Computed values

We ran DFT-PBEsol on the (100) face of MgPdGa (I4mm) (film thickness 4.9 Å) and found that its surface energy per unit area is 1.5 J/m^2.
We ran hybrid DFT (HSE06) on the (100) surface of MgRu2Ge2 (I4/mmm) (4.2 Å film) (remark: doubtful: it includes the strain energy of another functional's geometry) and found that its surface energy per unit area is 1.8 J/m^2.
When the (010) face of HgZn₂SSe₂ (Cm) (film thickness 8.0 Å) is calculated with DFT (LDA) (remark: doubtful: it includes the strain energy of another functional's geometry), the surface energy per unit area is 0.4 J/m^2.
When the (110) surface of K2GeF6 (Fm-3m) (5.8 Å film) is calculated with DFT (r2SCAN), the surface energy per unit area is 0.2 J/m^2.
We ran DFT-PBEsol on the (010) face of Sr₃Mg₂Au₃Sn (Amm2) (film thickness 13.5 Å) and found that its surface energy per unit area is 0.8 J/m^2.
When the (110) face of ScSeS (C2/m) (film thickness 14.5 Å) is calculated with DFT (LDA) (remark: doubtful: it includes the strain energy of another functional's geometry), the surface energy per unit area is 0.9 J/m^2.
When the (112̄0) face of CoPdNi₅ (R3m) (film thickness 6.3 Å) is calculated with DFT (r2SCAN), the surface energy per unit area is 2.1 J/m^2.
We ran hybrid DFT (HSE06) on the (100) face of KAgSe (P4/nmm) (film thickness 17.8 Å) and found that its surface energy per unit area is 0.3 J/m^2.
We ran r2SCAN+SOC on the (100) face of In₃Al₂AsSb₄ (C2) (film thickness 5.0 Å) (remark: doubtful: it includes the strain energy of another functional's geometry) and found that its surface energy per unit area is 0.8 J/m^2.
We ran DFT (r2SCAN) on the (101̄0) face of YNi₂CuGa₄ (R3̄m) (film thickness 4.7 Å) (remark: doubtful: the cells may differ in a second way, such as a distortion that only some of them made, so their differences needn't come from the stated change) and found that its surface energy per unit area is 1.2 J/m^2.
We ran hybrid DFT (HSE06) on the (110) face of RhPd₅ (P4/mmm) (film thickness 7.7 Å) (remark: doubtful: it includes the strain energy of another functional's geometry) and found that its surface energy per unit area is 1.7 J/m^2.
When the (001) face of IrPTe (P2₁3) (film thickness 6.0 Å) is calculated with SG4 (remark: doubtful: it includes the strain energy of another functional's geometry), the surface energy per unit area is 1.3 J/m^2.